When randomly distributed substitutional Sn on Al sites in RuAl (Pm-3m, cubic) (6.1 per 100 lattice sites, or 12% of the Al sites) is calculated with r2SCAN on PBEsol geometries, the density of states at the Fermi level is 0.73 states/(eV atom).

When an isolated [100] nanowire with a diameter of 0.46 nm, made of Nb (Im-3m, cubic) (3 atoms per repeat) is calculated with r2SCAN (remark: magnetic here, unlike the bulk, perhaps spuriously; functionals differ widely on its moments; another spin state competes), the density of states at the Fermi level is 0.871 states/(eV atom).

We ran PBEsol on randomly placed Hf atoms on Si sites in NiSi (Pnma) (12.0 per 100 lattice sites, or 24% of the Si sites) (remark: the lattice partly rebuilt itself on relaxing; a cell changed shape, which a film might not allow; not fully relaxed) and found that its density of states at the Fermi level is 0.41 states/(eV atom).

We ran r2SCAN on PBEsol geometries on randomly distributed substitutional Ga on W sites in W (Im-3m, cubic) (12.0 per 100 lattice sites) and found that its density of states at the Fermi level is 0.42 states/(eV atom).